formula  space group  system  theory  remark  result
methyl-functionalized amorphous SiO2 (model of SiOCH) with 2.8 Si-CH3/nm² and 1.4 OH/nm²  -  reaction O-H* + Mo(MeCp)(CO)2(NO) → O-Mo(CO)2(NO)* + MeCpH (Mo(MeCp)(CO)2(NO) = dicarbonyl(methylcyclopentadienyl)(nitrosyl)molybdenum), supercell area of 1.45 nm²  r²SCAN+rVV10  one patch of a glass that a learned potential made; the slab may have a lower form  zero-point correction to the transition-state energy (relative to the separated reactants) -0.10 eV
low-density amorphous InGaZnO4 (5.24 g/cm³)  -  H atom (neighbours Ga at 1.55 Å (which has 4 O); nearest O at 2.57 and 2.61 Å) at interstitial H (charge -1; as H on metal; nearest metals Ga at 1.5 Å, Zn at 2.7 Å, Ga at 2.8 Å, Ga at 3.0 Å and In at 3.0 Å)  HSE06 on r²SCAN geometries  such values missed their lab check, which had only other elements; a learned potential made the glass; usually not the lowest form at this charge  quadrupole coupling C_Q of ²H 0.076 MHz; field-gradient asymmetry η 0.08
reaction Ge(OH)3-GeH3 + H2O (Ge-Ge cleavage, aqueous, Ge cluster model)  -  3 additional explicit water molecules, pure water, associative mechanism  ωB97M-V/C-PCM//B3LYP-D4  this method missed its lab check; the change with temperature is unreliable; ωB97M-V's barriers for Ge and SiGe are far above those from measured etch rates  log10 of the Eyring rate per bond in s⁻¹ (80 °C, in pure water) -12.7; log10 of the Eyring rate per bond in s⁻¹ (160 °C, in pure water) -9.6
CaCu5-type LaCu5  P6/mmm, No. 191  (0001)-oriented single crystal, current direction [11-20], completely diffuse boundary scattering at the surfaces  r²SCAN + a Boltzmann size-effect model  not checked against measurements; its bulk resistivity comes from a calculation that missed its lab check; the phonons aren't converged  square-wire resistivity at 295 K (5 nm wide) 59.0 μΩ cm; square-wire resistivity at 295 K (10 nm wide) 46.2 μΩ cm; square-wire resistivity at 295 K (20 nm wide) 39.7 μΩ cm
the reaction SiH3* → SiH2* + H* on Si/Ti-terminated Ti5Si3(0001)  -  -  harmonic transition-state theory on optB88-vdW//rev-vdW-DF2  the same calculation in rev-vdW-DF2 missed its lab check on barriers; the program warned about an electronic state  log10 of the forward rate constant in s⁻¹ (200 °C) 7.3; log10 of the forward rate constant in s⁻¹ (300 °C) 8.3; log10 of the forward rate constant in s⁻¹ (400 °C) 9.0; log10 of the backward rate constant in s⁻¹ (300 °C, per site at unit coverages) 2.8
otherwise H-covered Si(111)  -  reaction SiHCl3(g) → SiCl3* + H* (dissociative adsorption) at two neighbouring top atoms (bare Si and bare Si), 1.15 nm² cell  r²SCAN+rVV10  this method missed its lab check on barriers  activation barrier (from the adsorbed state) 0.21 eV; transition-state energy (relative to the separated reactants) -0.12 eV; reverse barrier 2.46 eV; overall barrier (largest rise from any state to a later one) 0.21 eV
bare TiN(100)  -  reaction SiMe3(OMe) → C4H11OSi* + H* (by C-H scission, on the surface's metal atoms; SiMe3(OMe) = methoxytrimethylsilane), 1.16 nm² cell, gas at 10 Pa  transition-state theory on optB88-vdW//r²SCAN+rVV10  r2SCAN+rVV10 missed its lab check on sticking probabilities; assumes that the H is carried off; with estimated vibrations  log10 of the net rate per site in s⁻¹, ignoring competing reactions (150 °C) -7.8; log10 of the net rate per site in s⁻¹, ignoring competing reactions (250 °C) -6.7; log10 of the net rate per site in s⁻¹, ignoring competing reactions (350 °C) -5.9; log10 of the net rate per site in s⁻¹, ignoring competing reactions (450 °C) -5.3
a-InGaZnO (In:Ga:Zn = 1:1:4)  -  O atom (neighbours Zn at 1.95 Å (which has 3 O), Zn at 1.98 Å (4 O), Zn at 1.99 Å (4 O), In at 2.24 Å (6 O); 3.02 Å from the defect) at an O vacancy (charge +1; the missing O was bonded to 1 In and 2 Zn; nearest metals Zn at 1.6 Å, Zn at 1.7 Å, Zn at 2.7 Å, In at 3.0 Å and In at 3.1 Å)  r²SCAN  not checked against measurements; a learned potential made the glass; it may ionize in a larger cell; this form is never the stable one in HSE06  isotropic ¹⁷O hyperfine coupling -73.3 MHz; principal ¹⁷O hyperfine value (smallest in size) -61.7 MHz; principal ¹⁷O hyperfine value (middle in size) -61.9 MHz; principal ¹⁷O hyperfine value (largest in size) -96.3 MHz
gas-phase dissociative ionization e⁻ + 4-MeC6H4NH2 → C6H6N⁺ (SMILES Nc1cc[c]cc1) + CH3 + 2 e⁻  -  parent molecule: 4-methylaniline  r²SCAN-D4//ωB97X-D3(BJ)  -  thermochemical threshold energy at 0 K 11.53 eV
surface dissociation step C2H4(ad) → 2 CH2(ad) on CoSi(100), Co/Si termination  -  -  RPBE//rev-vdW-DF2  not checked against measurements  reaction energy (each species adsorbed separately) 0.70 eV
attack by HF(aq) on the SiON model cluster SiF3-OSi(NH2)3 with rupture of the Si–O bond  -  3 extra explicit H2O, [etchant] = 1 M, associative pathway  LC-ωPBE-D3(BJ)/SMD//B3LYP-D4  this method missed its lab check; the change with temperature is unreliable  log10 of the Eyring rate per bond in s⁻¹ (80 °C, 1 mol/L of etchant) 7.1
Sm-doped m-ZrO2 (P21/c), 18.8 cat% Sm, with 4.69% compensating O vacancies  -  fully relaxed, single Zr26Sm6O61 SQS  r²SCAN+rVV10  not checked against measurements  shortest edge of the pseudocubic cell 5.229 Å; middle edge of the pseudocubic cell 5.251 Å; longest edge of the pseudocubic cell 5.362 Å